Calculated properties

| compound | symmetry | case | theory | ionization potential (IP) [eV] |
|---|---|---|---|---|
| GaAl₂Sb₃(100) surface | Imm2 | 8.7 Å thick film | LAK | 4.91 |